Simulation summary

At the r2SCAN level, the (010) surface of Mg2GaSbN4 in Pc shows a surface energy of 1.42 J/m².
According to r2SCAN, the (101) orthorhombic MgNi2P surface in Pnma, No. 62 (without spin polarization) has a surface energy of 1.33 J/m².
At the r2SCAN level, the (11-22) omega-zirconium surface shows a surface energy of 1.81 J/m². In experiments on Zr (α (hcp), P63/mmc), the mean surface energy is 1.9 J/m².
According to PBEsol, the (111) surface of CoGe2 in Cmce (no spin) has a surface energy of 1.30 J/m².
According to r2SCAN, the (11-2) triclinic Al4O11Y4 surface in P1, No. 1 has a surface energy of 1.53 J/m².
At the r2SCAN level, the (210) surface of Y2MgGe2 in P4/mbm shows a surface energy of 1.38 J/m².
At the r2SCAN level, the (211) tetragonal SbScZr2 surface in P4_2/mmc, No. 131 shows a surface energy of 1.25 J/m².
According to r2SCAN, the (211) orthorhombic AgPSe surface in Pnma, No. 62 has a surface energy of 0.32 J/m².
At the r2SCAN level, the (110) double perovskite Cs2F6InNa surface shows a surface energy of 0.42 J/m².
At the r2SCAN level, the (001) orthorhombic IrPTe surface in Pbca, No. 61 shows a surface energy of 0.74 J/m².
According to r²SCAN+D4, the (0001) rhombohedral GeSb2Se4 surface in R-3m, No. 166 has a surface energy of 0.13 J/m².
At the r²SCAN+rVV10 level, the (100) monoclinic Ba2Br6Mg surface in P2_1/c, No. 14 shows a surface energy of 0.32 J/m².
At the r2SCAN level, the (40-3) monoclinic HfMo2Nb6 surface in C2/m, No. 12 shows a surface energy of 2.37 J/m².
According to r2SCAN, the (332) surface of Ta2B in I4/mcm has a surface energy of 3.41 J/m².
According to r²SCAN+rVV10, the (001) orthorhombic Ag3RbTb2Te5 surface in Cmcm, No. 63 has a surface energy of 0.45 J/m².
According to r2SCAN, the (301) tetragonal IrTa8 surface in I4/mmm, No. 139 has a surface energy of 2.68 J/m².